Calculated properties

Q: What does r²SCANh give for BiGaO$_{3}$ (bismuth gallium oxide) (R3c, no. 161)?
A: The cell volume per atom is 12 Å³ per atom.

Task: estimate the r²SCAN+U result for NaLi$_{4}$CuCo$_{3}$Si$_{3}$O$_{12}$ (Pc, no. 7).
Answer: cell volume per atom 11 Å³ per atom